Computed values

Calculations on PuCu2Si2 (space group I4/mmm) with PBEsol (remark: not the ground state) yield a lattice constant a of 3.942 Å and a lattice constant c of 9.868 Å.
Calculations on Ti6AlInO2 (space group Amm2) with PBEsol yield a volume of 14.0 Å³/atom.
Calculations on the Ti2CoIn(100) surface (space group C2/m) (6.2 Å film) with LDA (remark: doubtful: it includes the strain energy of another functional's geometry) yield a surface energy of 1.90 J/m2.
Calculations on Mo2CrS2Se4 (space group P3m1) with r2SCAN+rVV10 (remark: doubtful: the moment doesn't fit the electron count, so bands are partly filled on this k-mesh) yield a net spin moment of the cell of 8.125 μB and a largest spin moment on one atom of 2.366 μB.
With rev-vdW-DF2, we obtain for a sheet of Hf2ZrSe6 (space group C2/m) (2 layers) a hole mass (harmonic mean over directions) of 0.176 m_e.
With PBEsol, we obtain for the (110) surface of TiTaIn2 (space group P4/mmm) (4.1 Å film) a work function of 4.23 eV.
With PET-OMat-S (machine-learned potential), we obtain for a substitutional indium impurity at the germanium site in Sr3GeO5 (space group I4/mcm) (1 in 4) a substitution energy of 3.41 eV.
With PBEsol, we obtain for Ti substituting for Nb (next to 8 Mo and 6 Nb) in Nb4Mo5 (space group P-3m1) (1 in 16) a substitution energy of -0.09 eV.
With r²SCAN, we obtain for LaCuNiGe2 (space group P4/nmm) a formation energy of -0.67 eV/atom.
Calculations on the (100) surface of BiAlO3 (space group Pnma) (5.4 Å film) with PBEsol yield a theoretical band gap of 3.00 eV.
Calculations on a substitutional aluminum impurity at the indium site (site 2 of 2) in γ-indium monoselenide (space group R3m) (25% Al) with HSE06+D3 yield a lattice constant a of 3.949 Å, a lattice constant c of 25.62 Å, a mean distance from the doped site to its 4 nearest neighbours of 2.544 Å and a change in volume per atom of -4.118 %.
Calculations on MgAu5As (space group P4/mmm) with PBEsol yield a density of states within about 0.4 eV of the Fermi level of 0.362 states/eV per atom.